DFT results

| Crystal | Space group | Theory | Remark | ΔE_mix vs. P43212 Si and P43212 Sn [meV per atom] |
|---|---|---|---|---|
| Sn11Si | C2 | DFT-PBEsol | doubtful: two programs disagree under PBEsol | 30.55 |
| SnSi | P2_1 | r2SCAN+rVV10 | doubtful: it includes the strain energy of another functional's geometry | 117.9 |